DFT results

At the r²SCAN+rVV10 level, one Nb atom on free-standing monolayer 1H-MoS2 with a vacancy of one Mo and three of its S neighbours (cut from the upper face) (where it lands from below) shows a Bader charge on the Nb atom of 1.31 e, a site-projected moment of Nb (Hirshfeld scheme) of 0.27 Bohr magnetons, a total magnetic moment of 1 Bohr magnetons, a shortest Nb-S distance of 2.36 Å and a shortest Nb-Mo distance of 2.55 Å.
According to HSE06, a Bi substitutional on Ti (Bi_Ti) in rutile (titanium(IV) oxide) has a distance between Bi and its nearest neighbor O in the +1 charge state of 2.06 Å, a displacement of Bi from the lattice site in charge state +1 of 0.00 Å, a distance between Bi and its nearest neighbor O in the -1 charge state of 2.20 Å and a displacement of Bi from the lattice site in charge state -1 of 0.01 Å.
According to scalar-relativistic PBE0, an isolated pair of neutral O and W atoms (lowest electronic state found, relative to the separate atoms) (remark: not checked against measurements; lacks spin-orbit coupling, which matters here) has an E_int at R = 0.8 Å of 144.8 eV, an E_int at R = 0.9 Å of 80.63 eV, an E_int at R = 1 Å of 44.12 eV, an E_int at R = 1.1 Å of 22.12 eV, an E_int at R = 1.2 Å of 8.867 eV and an E_int at R = 1.3 Å of 0.975 eV.
According to r²SCAN, a vacancy–Si defect pair (V_O–Si_Al) in α-aluminum(III) oxide (net charge -1 e) has an average partial charge from Bader analysis of 3 oxygen atoms 3.0 Å away from the defect center of -1.66 e, a q_Bader(Al) for one atom 3.1 Å from the defect center of 2.51 e, a q_Bader(O) for one atom 3.3 Å from the defect center of -1.68 e, a q_Bader(O) for one atom 3.4 Å from the defect center of -1.69 e, a q_Bader(Al) for one atom 3.5 Å from the defect center of 2.51 e and a q_Bader(Al) for one atom 4.0 Å from the defect center of 2.50 e.
At the one-shot HSE06 on r²SCAN+rVV10 orbitals and geometries level, a free-standing (110) film of 6 cation layers cut from tetragonal (P42/nmc) Hf0.5Zr0.5O2 (indexed on a 3.6 × 3.6 × 5.2 Å cell, Hf and Zr in alternate planes, with 2 × (O added as a peroxide) on each face per 26 Å² cell) (remark: not checked against measurements; it may have no barrier to the lower form; only metastable; the k-mesh can miss a band edge) shows an ionisation potential averaged over the two faces of 8.82 eV, a mean electron affinity of the two faces of 4.30 eV and a calculated E_gap (counting any surface states) of 4.5 eV.
At the binary-encounter-Bethe (BEB) theory on Hartree-Fock orbitals with an ωB97M-V threshold level, gaseous InH2Ph (name: dihydrido(phenyl)indium) (remark: not checked against measurements) shows a total electron-impact ionization cross section at 70 eV of 17.3 Å², a total electron-impact ionization cross section at 100 eV of 16.8 Å², a total electron-impact ionization cross section at 200 eV of 13.4 Å², a total electron-impact ionization cross section at 500 eV of 7.99 Å² and a total electron-impact ionization cross section at 1000 eV of 4.89 Å².
At the transition-state theory on HSE06-D3(BJ)//r²SCAN+rVV10 level, SiHCl3 adsorbed on amorphous Si2N2O with 1.7 NH2, 3.4 OH and 3.4 NH per nm² (1.18 nm² cell) (remark: not checked against measurements; includes a surface proton's move; one patch of a glass that a learned potential made; the slab has a lower form) shows a log10 of the rate coefficient for molecular desorption in s⁻¹ at 150 °C of 11.5 and a log10 of the rate coefficient for molecular desorption in s⁻¹ at 250 °C of 12.8.
According to scalar-relativistic MP2, the Cr + Ir system (two neutral atoms in free space) (for the lowest-energy unrestricted determinant found) (remark: less sure, as one determinant describes the pair poorly; unlike r2SCAN's) has a 2M_S at R = 2 Å of 5.
At the r²SCAN level, an O atom (bonded to 1 In and 3 Zn; 2.65 Å from the defect) at an O vacancy (charge +2; the missing O was bonded to 1 In and 3 Zn; nearest metals Zn at 1.8 Å, Zn at 2.4 Å, Zn at 2.5 Å, Zn at 2.9 Å and In at 3.2 Å) in amorphous InGaZnO_x (In/Ga/Zn molar ratio 5/1/6) (remark: such values missed their lab check; a learned potential made the glass) shows a ¹⁷O quadrupolar coupling constant C_Q of 0.51 MHz and an EFG asymmetry parameter η of 0.78.
According to ωB97M-V//ωB97X-D3(BJ), the gas-phase ion-pair formation e⁻ + SeH(vinyl) → Se(vinyl)⁺ (rearranged) + H⁻ + e⁻ (remark: not checked against measurements; a ground state's spin is unsure) has a thermochemical onset at 0 K of 10.84 eV.
At the optB88-vdW//rev-vdW-DF2 level, the reaction MoHCp2* → MoH(Cp)* + (Cp)* on Si-terminated hexagonal MoSi2(10-11) (remark: the same calculation in rev-vdW-DF2 missed its lab check; the surface itself rearranges; a stray imaginary mode, so a lower structure may lie near; no saddle was found on the path) shows an activation energy along the proposed path, from the adsorbed reactant of 0.11 eV.
At the ωB97X-D3(BJ) level, gaseous GeCl3SiCl3 shows an electric dipole moment of 1.40 D.